Simulation summary

trigonal TlMnIO6 (P312, trigonal) was studied in r2SCAN + spin-orbit coupling, where its magnetic anisotropy constant equals 0.073 MJ/m³ and its magnetic anisotropy energy equals 0.063 meV per magnetic atom.